TaZnPd6 (P-6m2, No. 187) by HSEsol → calculated band gap 0.00 eV
MnRuP (P-62m) by HSE06 (remark: not the ground state) → calculated band gap 0.00 eV
Ni2IrPtCu2Al2 (P-4m2, No. 115) by PBEsol → calculated band gap 0.00 eV
NaScAg2Cl6 (R3, No. 146), at 6 GPa by RS-DDH → calculated band gap 4.91 eV
TiCrB4 (P6/mmm, No. 191) by HSEsol → calculated band gap 0.00 eV
SrCaIrPtSn4 (Amm2, No. 38), ε_biax = -0.5% in the (001) plane by BEEF-vdW → calculated band gap 0.00 eV
SrSnCuSe3 (P2_1/m, No. 11) by LDA → calculated band gap 0.00 eV
Co5AlCu (I4mm, No. 107), ε_biax = +1.6% in the (001) plane by HSE06 (remark: doubtful: the cell isn't fully relaxed) → calculated band gap 0.00 eV
Hf3Ti2Se7Te3 (P3m1, No. 156), keeping the Hf3Zr2Se7Te3 lattice by HSE06+D3(BJ) → calculated band gap 0.00 eV
Hg5CrNi2O8 (P4/mmm) by HSEsol → calculated band gap 0.00 eV
SrSi4O9 (P-6c2) by HSE06 → calculated band gap 6.29 eV
Ag8SF6 (R-3, No. 148) by LDA → calculated band gap 0.00 eV